crystal; system; functional; remark; result
dissociation of adsorbed Rh(cyclo[CCHCHCHCH]) into Rh* and cyclo[CCHCHCHCH]* on Rh(100); -; harmonic transition-state theory on r2SCAN+rVV10//rev-vdW-DF2; "the same calculation in rev-vdW-DF2 missed its lab check on barriers; an adsorbate's ring lies on the surface, and has nearly left its metal; the saddle has no imaginary mode on a rigid slab"; "log₁₀ of the forward rate constant kf (s⁻¹) at 200 °C 5.7; log₁₀ of the forward rate constant kf (s⁻¹) at 300 °C 6.9; log₁₀ of the forward rate constant kf (s⁻¹) at 400 °C 7.7"
HCHO* → HCO* + H* on acac-precovered Ru(0001) (2.5 acac/nm²); 1.59 nm² cell, acac: acetylacetonate; harmonic transition-state theory on RPBE//rev-vdW-DF2; -; "log₁₀ of the forward rate constant kf (s⁻¹) at 200 °C 10.2; log₁₀ of the forward rate constant kf (s⁻¹) at 300 °C 10.8; log₁₀ of the forward rate constant kf (s⁻¹) at 400 °C 11.2"
reaction Ir(cod)(Cp)* → Ir(cyclo[CCH2CH2CHCHCH2CH2CH])(Cp)* + H* on Ir(211) precovered with 7.7 O per nm²; 1.82 nm² cell, cod: 1,5-cyclooctadiene; harmonic transition-state theory on rev-vdW-DF2; "this method missed its lab check on clean surfaces' barriers; the barrier may be too high, as the path starts above the reactants' lowest state; the barrier may be too low, as DFT didn't follow the whole path; DFT didn't follow the whole path; may be too fast, as any rise to the separated fragments isn't counted"; "log₁₀ of the forward rate constant kf (s⁻¹) at 200 °C -2.0; log₁₀ of the forward rate constant kf (s⁻¹) at 300 °C 0.6; log₁₀ of the forward rate constant kf (s⁻¹) at 400 °C 2.4"
elementary step SiH₄* → SiH₃* + H* on F-covered Mo(321) with 10.8 preadsorbed F atoms per nm²; 1.11 nm² cell; harmonic transition-state theory on r2SCAN+rVV10//rev-vdW-DF2; "the same calculation in rev-vdW-DF2 missed its lab check on clean surfaces' barriers; the layer rearranges into a higher form than its reference, and a lower one may exist; an adsorbed state may be short-lived; it may split as it lands; the saddle has no imaginary mode on a rigid slab"; "log₁₀ of the forward rate constant kf (s⁻¹) at 200 °C 10.7; log₁₀ of the forward rate constant kf (s⁻¹) at 300 °C 11.1; log₁₀ of the forward rate constant kf (s⁻¹) at 400 °C 11.3"
surface step MoI₄* + SiH₃* → MoI₃* + SiH₃I* at MoSi₂(110) in its tetragonal phase with mixed Mo/Si termination; -; harmonic transition-state theory on RPBE//rev-vdW-DF2; -; "log10(kf/s⁻¹) at 200 °C, per site at unit coverages 6.5; log10(kf/s⁻¹) at 300 °C, per site at unit coverages 7.6; log10(kf/s⁻¹) at 400 °C, per site at unit coverages 8.3; log10 of the backward rate constant in site⁻¹ s⁻¹ at 300 °C and unit coverages 9.0"
reaction AlH3(N(CH3)3)* → AlH3* + N(CH3)3* on Al/Ir-terminated IrAl(110) precovered with 2.9 CH2CHCH2 per nm²; 1.02 nm² cell; harmonic transition-state theory on rev-vdW-DF2; "this method missed its lab check on clean surfaces' barriers; a bond is so stretched that an adsorbate may be little more than its pieces; the barrier may be far too high, as the path may not begin at the reactant's lowest pose; only an estimate, as no saddle converged; may be too fast, as any rise to the separated fragments isn't counted"; "log₁₀ of the forward rate constant kf (s⁻¹) at 200 °C 6.2; log₁₀ of the forward rate constant kf (s⁻¹) at 300 °C 7.5; log₁₀ of the forward rate constant kf (s⁻¹) at 400 °C 8.4"